When an F atom (in CHF; bonded to C) of reacted CHF3 (split into CHF (on N) and 2 × F (on Si)) on pristine β-Si3N4(0001) (0.67 nm⁻² coverage) is calculated with r2SCAN ΔSCF on r2SCAN+rVV10 geometries (remark: not checked against measurements; the surface is metastable, as it has a lower form; other products may be lower), the initial-state part of the F 1s shift (relative to F bonded to C in gaseous CHF3) is 1.51 eV. When an F atom (in a molecule with no bond to the surface; bonded to Cl; accepting an H bond from O; one of 2 alike) of intact adsorbed ClF3 on dimerized Si(100) (2×1) fully covered by OH/H pairs, one per dimer, with the OH groups in line along one side of the row (0.85 nm⁻² coverage) is calculated with r2SCAN ΔSCF on r2SCAN+rVV10 geometries (remark: not checked against measurements; the surface is metastable, as it has a lower form; at best metastable, as a reacted form is lower), the initial-state part of the F 1s shift (relative to F bonded to Cl in gaseous ClF3, F-Cl 1.71 Å) is -1.16 eV.